Computed values

According to r2SCAN+rVV10 with HSE06 band edges, tetragonal K₂HgO₂(001)/monoclinic InGa₃N₄(010) [wurtzite (11-20)] has an E_v(K₂HgO₂) - E_v(InGa₃N₄) of -0.565 eV and an E_c(K₂HgO₂) - E_c(InGa₃N₄) of 0.534 eV.

At the r2SCAN+rVV10 with HSE06 band edges level, Fm-3m Rb2Se(110) on P-4m2 AlInP2(112) [zincblende (110)], fit 4 shows an E_v(Rb₂Se) - E_v(AlInP₂) of -0.703 eV and an E_c(Rb₂Se) - E_c(AlInP₂) of -0.259 eV.

According to r2SCAN+rVV10 with HSE06 band edges, P-AuBr(001)/zinc-blende AlSb(100), lattice match 2 has an E_v(AuBr) - E_v(AlSb) of -0.662 eV and an E_c(AuBr) - E_c(AlSb) of 0.287 eV.

At the r2SCAN+rVV10 with HSE06 band edges level, F-43m LiAlGe(110) on I-42d CuInS2(101) shows an E_v(LiAlGe) - E_v(CuInS₂) of 1.14 eV and an E_c(LiAlGe) - E_c(CuInS₂) of 0.275 eV.